{"formula": "BaSi₂", "sg": "C2/m", "case": "substitutional gallium on the silicon site (site 2 of 2), 1/16 substitution", "xc": "r2SCAN", "ΔE_sub [eV]": -0.43}
{"formula": "H2MnOCl2", "sg": "Pnma", "xc": "CAM-B3LYP", "calculated widest band gap in the vicinity of the Fermi level [eV]": 7.859, "calculated energy of the lowest unoccupied state relative to the highest occupied state [eV]": 7.859, "maximum local spin moment [μ_B]": 4.388}
{"formula": "Co₃CuAl₄(110) surface", "sg": "P4/mmm", "case": "film thickness 8.0 Å", "xc": "r2SCAN", "density of electronic states g(E) within roughly 0.2 eV on either side of the Fermi level [states/eV per atom]": 0.560}
{"formula": "YInS₂", "sg": "R3m", "xc": "PET-OMat-S (machine-learned potential)", "bulk modulus K [GPa]": 39}
{"formula": "SnGeSi12", "sg": "R3m", "case": "neutral Si-on-Sn antisite, 56-atom cell, from the pure elements", "xc": "AM05", "remark": "doubtful: it includes the strain energy of another functional's geometry", "formation energy [eV]": -0.67}
{"formula": "Ga3AlN3P", "sg": "R3m", "case": "O substituting for N, 1 in 12", "xc": "r2SCAN", "a-axis lattice constant [Å]": 6.727, "c-axis lattice parameter [Å]": 8.271, "mean dopant–neighbour distance over the 4 closest atoms [Å]": 2.259, "relative change in volume per atom [%]": 1.150}
{"formula": "In₃GaTe₁₀", "sg": "Cm", "xc": "HSE06+D3", "average distance between Ga and its 4 nearest neighbours [Å]": 2.671, "average distance between In and its 4 nearest neighbours [Å]": 2.813}
{"formula": "Ru₂CuAl₃(010) surface", "sg": "Cmmm", "case": "film thickness 6.2 Å", "xc": "HSE06", "calculated bandgap [eV]": 0.00}
{"formula": "Rb2NbO3F", "sg": "I4mm", "case": "(100) surface, 4.0 Å film", "xc": "HSE06", "calculated bandgap [eV]": 4.56}
{"formula": "BaPbAlBiO₆", "sg": "F4̄3m", "xc": "SCAN", "calculated bandgap [eV]": 0.71}
{"formula": "Sc₆Te₅BrS₆", "sg": "C2/m", "case": "pair in the close arrangement", "xc": "r2SCAN", "shortest Br···Br pair distance d_min [Å]": 3.215}
{"formula": "cubic antiperovskite Ca₃SnO", "xc": "LAK", "calculated energy of the lowest unoccupied state relative to the highest occupied state [eV]": 0.000}
{"formula": "Sc3In2AlN6", "sg": "P2/m", "case": "Pb substituting for In, 1 in 4", "xc": "PBEsol", "ΔE_sub [eV]": 2.24}
{"formula": "Ti₄VGe₃(101) surface", "sg": "I4/mcm", "case": "film thickness 6.6 Å", "xc": "HSE12s", "calculated bandgap [eV]": 0.00}
{"formula": "LuCuO₂", "sg": "R3̄m", "xc": "r²SCAN+rVV10", "mean atomic volume [Å3/atom]": 14.3}
{"formula": "MgCo₆P₄", "sg": "P6̄m2", "case": "substitutional arsenic on the phosphorus site (9-fold site), 1/12 substitution", "xc": "LDA", "remark": "doubtful: it includes the strain energy of another functional's geometry", "ΔE_sub [eV]": 1.51}